Calculated properties

Crystal & Theory & Remark & Result \\
\hline
the reaction CpH* → (Cp)* + H* on Mo(321) & optB88-vdW//rev-vdW-DF2 & the same calculation in rev-vdW-DF2 missed its lab check & ETS − EIS, with the adsorbed reactant as initial state 0.35 eV; apparent activation barrier, referenced to the gas-phase reactant -2.13 eV \\
decomposition CH3N(CH3)CHCHN(CH3)CH3* → CH3N(CH2)CHCHN(CH3)CH3* + H* over Ni-terminated δ-Ni2Si(100), indexed with b < a < c & rev-vdW-DF2 & this method missed its lab check & ETS − EIS, with the adsorbed reactant as initial state 0.76 eV; apparent activation barrier, referenced to the gas-phase reactant -1.64 eV \\
the reaction SiHN(CH3)2* → SiN(CH3)2* + H* on Ru/Si-terminated CsCl-type RuSi(110) & optB88-vdW//rev-vdW-DF2 & the same calculation in rev-vdW-DF2 missed its lab check & ETS − EIS, with the adsorbed reactant as initial state 0.53 eV \\
the reaction CH3NC(C)O* → CH3NCO* + C* on Ru(10-11) & optB88-vdW//rev-vdW-DF2 & the same calculation in rev-vdW-DF2 missed its lab check & ETS − EIS, with the adsorbed reactant as initial state 0.66 eV \\